First-principles data

L12 Pd3Sn [Pm-3m], +3% biaxial strain in the (111) plane; rSCAN; optical reflectance for 589 nm light 68.94 %; n at 589 nm 2.847; optical extinction coefficient at a wavelength of 589 nm 4.676; n at 193 nm 1.319; optical extinction coefficient at a wavelength of 193 nm 1.736
intermetallic Ir2AlGa [Fm-3m]; r²SCAN; longitudinal wave speed c_L in a polycrystal 4.900 km s⁻¹; polycrystalline transverse sound velocity 2.255 km s⁻¹; θ_D from elastic constants 316.6 K
Rh7Cd [Fm-3m]; GGA-PBEsol; density of states N(E) averaged over approximately E_F ± 0.2 eV 1.213 states/eV per atom; Voigt–Reuss–Hill shear modulus 131.5 GPa; Young's modulus E in the Hill approximation 337.1 GPa; C11 377.7 GPa; C12 197.6 GPa; C44 169.4 GPa
In8P7Sb [P-4m2], lattice parameters set to In8As7Sb values; HSE; theoretical minimum direct band gap 0.560 eV
intermetallic Ir3Co4 [Imm2]; SevenNet-0 (machine-learned potential) (remark: not the ground state); Voigt–Reuss–Hill shear modulus 62.12 GPa; Young's modulus E in the Hill approximation 172.2 GPa; Poisson's ratio (Voigt–Reuss–Hill average) 0.387; longitudinal wave speed c_L in a polycrystal 4.694 km s⁻¹; polycrystalline transverse sound velocity 2.019 km s⁻¹; θ_D from elastic constants 291.5 K
intermetallic VMnCo4Ga2 [R-3m], under biaxial strain of -1.5% in the (0001) plane; PET-OMat-S (machine-learned potential); total energy per atom referenced to zero strain 6.322 meV per atom; mean biaxial stress (tension positive) -5.788 GPa
intermetallic AgCu2In5 [Cm], under biaxial strain of -1.6% in the (001) plane; r²SCAN+SOC (remark: doubtful: the k-mesh, or the interpolation on it, may be too coarse); density of states N(E) averaged over approximately E_F ± 0.2 eV 0.319 states/eV per atom
HfZrO2Se2 [Pmm2], at 6 GPa; GGA-PBEsol; theoretical minimum direct band gap 0.696 eV